HSE gives Ca incorporated on the Hf sublattice (CaHf) in monoclinic HfO2 (P21/c, monoclinic) (net spin 0 μB at charge 0 and 1 μB at charge -1, in a metastable form at charge -1) (remark: one charge is never the lowest (negative U); one vibration describes it poorly; such values missed their lab check) an effective phonon energy ħΩ in charge state 0, along the 0/-1 configuration coordinate of 81 meV, a HR factor, q = -1, starting at the q = 0 geometry of 95 and an effective phonon energy ħΩ in charge state -1, along the 0/-1 configuration coordinate of 42 meV.